First-principles data

RPBE//r2SCAN+rVV10 gives the reaction O(surface) + 2 HCl(g) → 2 Cl(surface) + H2O(g) on initially clean amorphous InGaZnO4 with 0.9 O atoms per nm² each replaced by 2 Cl (lateral cell area of 1.16 nm²) (remark: not checked against measurements; one patch of a glass that a learned potential made) a mean reaction energy (from zero up to this coverage) of -2.26 eV. rev-vdW-DF2 predicts that the band of the symmetric C-H stretch of CH3 bonded to N (2 modes per cell) at the reacting site after the step N-H* + Hf(NEtMe)4 → N-Hf(NEtMe)3* + HNEtMe on α-cristobalite SiO2(101) with 4.9 NH2 per nm² (1.6 nm² cell) (remark: one of several forms of this termination; the product may have lower forms) has a mean length of the stretching bonds of 1.111 Å.